Simulation summary

Silver substituting for indium in c-diindium trioxide (charge -1, spin 1/2, on the In site with 6 O at a mean 2.19 Å, about C2 symmetry, nucleus: In with 6 O at 2.14 to 2.24 Å, 3.77 Å from the atom with the most spin, mean of 2 alike) was studied in DD-PBE0 on HSE06 geometries (remark: the sign means little, as η is near 1), where its quadrupolar coupling constant C$_Q$ of ¹¹⁵In equals 84.4 MHz.
Within HSE06, N on O's site in θ-Al2O3 (space group C2/m) (on the O site with 3 Al neighbours at a mean 1.79 Å, net spin 1 μB at charge 0 and 0 μB at charge -1, in a metastable form at charge -1) (remark: such values missed their lab check) is found to have an emission FWHM at 0 K for electron capture in charge state 0 of 0.75 eV and a FWHM at 0 K of the luminescence from hole capture by a centre of charge -1 of 0.74 eV.
An interstitial chlorine atom in InAl$_3$P$_4$ (space group P$\bar{4}$3m) (atomically ordered alloy) was studied in DD-RSH-CAM (remark: a lower state may be missing; a further charge may be stable; this method missed its lab check), where its lowest stable charge state equals -1 e.
Within r2SCAN on HSE06 geometries, a defect pair of nitrogen substituting for oxygen and yttrium substituting for zirconium in zirconium(IV) silicate (space group I4$_1$/amd) (charge 0, spin 1, about Cs symmetry, nucleus: Si with 3 O at 1.58 to 1.60 Å and 1 N at 1.78 Å, 1.78 Å from the atom with the most spin) is found to have a site spin magnetisation (Voronoi-cell integration) of -0.006 electrons.